Simulation summary

BaLaS6Sb2 (space group P21/c) by r²SCAN+rVV10 → ΔE_hull 0.0 meV/atom, cohesive energy of the solid 4.42 eV/atom, calculated density 4.62 g/cm3, SOC-corrected formation energy -1.365 eV/atom